{"formula": "cubic O₃Y₂", "case": "Hᵢ–Oᵢ, charge state 0, total spin 1/2, approximate point group C1", "xc": "DD-PBE0 on HSE06 geometries", "remark": "this charge is never the stable one", "net spin on all the H atoms [electrons]": 0.00, "net spin on all the O atoms [electrons]": 1.01, "net spin on all the Y atoms [electrons]": -0.01}
{"formula": "hexagonal La2O3", "sg": "P-3m1", "case": "Zr on La's site next to interstitial H, charge +1, spin 1/2, about C1 symmetry", "xc": "r²SCAN on HSE06 geometries", "remark": "this charge is never the stable one", "net spin on all the H atoms [electrons]": 0.33, "net spin on all the La atoms [electrons]": 0.12, "net spin on all the O atoms [electrons]": 0.27, "net spin on all the Zr atoms [electrons]": 0.28}
{"formula": "HfO₂", "sg": "Pca2₁, orthorhombic", "case": "Sr_Hf–Hᵢ, charge state 0, total spin 1/2, approximate point group C1", "xc": "PBEsol on HSE06 geometries", "remark": "this charge is never the stable one; the electron may be partly the host's own", "net spin on all the H atoms [electrons]": 0.00, "net spin on all the Hf atoms [electrons]": -0.01, "net spin on all the O atoms [electrons]": 0.99, "net spin on all the Sr atoms [electrons]": 0.02}
{"formula": "monoclinic ZrO2", "sg": "P21/c", "case": "Ta on Zr's site next to interstitial H, charge +1, spin 1/2, about C1 symmetry", "xc": "DD-PBE0 on HSE06 geometries", "remark": "this charge is never the stable one", "net spin on all the H atoms [electrons]": 0.02, "net spin on all the O atoms [electrons]": 0.24, "net spin on all the Ta atoms [electrons]": 0.65, "net spin on all the Zr atoms [electrons]": 0.09}
{"formula": "MgO", "sg": "Fm-3m", "case": "Ti on Mg's site next to interstitial H, charge 0, spin 1/2, about Cs symmetry", "xc": "HSE06", "net spin on all the H atoms [electrons]": 0.01, "net spin on all the Mg atoms [electrons]": 0.01, "net spin on all the O atoms [electrons]": 0.08, "net spin on all the Ti atoms [electrons]": 0.89}